{"formula": "monoclinic ZrO2", "case": "Ga_{Zr}, charge 0, spin 1/2, about C1 symmetry, nucleus: Zr with 7 O at 2.05 to 2.29 Å, 2.29 Å from the atom with the most spin", "xc": "PBEsol on HSE06 geometries", "remark": "a lower, rearranged state exists; the isotropic part is numerically unsure by about 3 MHz; the isotropic part lacks core polarization", "isotropic ⁹¹Zr hyperfine coupling a [MHz]": 7.49}
{"formula": "HfZrO4", "sg": "Pc", "case": "Ti on Hf's site next to interstitial H, polar orthorhombic phase, Hf and Zr in alternate (001) planes, charge -2, spin 1/2, about C1 symmetry, nucleus: Zr with 7 O at 2.05 to 2.25 Å, 3.42 Å from the atom with the most spin", "xc": "HSE06", "remark": "hardly checked against measurements for such a metal; the isotropic part is numerically unsure by about 3 MHz; the isotropic part lacks core polarization", "isotropic ⁹¹Zr hyperfine coupling a [MHz]": -3.96}